Simulation summary

formula & symmetry & system & method & polycrystalline longitudinal elastic wave velocity vl [km s⁻¹] & S-wave velocity of the polycrystalline material [km s⁻¹] & Debye temperature (elastic) [K] & expt. \\
\hline
cubic Sn3Th & No. 221 & on the lattice of ThRh3 & GGA-PBEsol & 6.630 & 3.415 & 444.1 & - \\
silver & - & - & GFN1-xTB (tight binding) & 3.902 & 1.586 & 200.6 & longitudinal speed of sound = 3650 m/s (298 K), transverse speed of sound = 1.59 km/s (polycrystal, 293 K), Debye temperature = 225 K (fcc) \\